## amorphous SiO2 with 4.1 OH per nm², N atom (in a molecule with no bond to the surface; bonded to 2 C and Zr; accepting an H bond from O; one of 4 alike) of intact adsorbed Zr(NEtMe)4, coverage 0.69 per nm²
PBEsol ΔSCF on r2SCAN+rVV10 geometries results
remark: its lab check passed, but had no case like this; one small patch, and a learned potential made the glass; the surface is metastable, as it has a lower form; at best metastable, as a reacted form is lower
EB(N 1s) (adsorbate-free surface E_vac = 0, calibrated to one experimental line): 403.53 eV

## bare β-Si3N4 (0001) surface, surface N atom (bonded to H and 2 Si; 0.3 Å below the adsorbate-free surface's top heavy atom) beside reacted SiMe3Cl (split into C3H8Si (on N and Si), H (on N) and Cl (on Si)), coverage 0.67 per nm²
r2SCAN ΔSCF on r2SCAN+rVV10 geometries results
remark: its lab check passed, but had no case like this; the surface is metastable, as it has a lower form; other products may be lower
EB(N 1s) (adsorbate-free surface E_vac = 0, calibrated to one experimental line): 404.21 eV
nitrogen 1s core-electron binding energy shift (ΔCEBE) from the same level in the substrate: 1.58 eV
initial-state part of BE(N 1s) − BE(substrate N 1s): 1.28 eV
N 1s core-level shift from the substrate line (final-state part only): 0.30 eV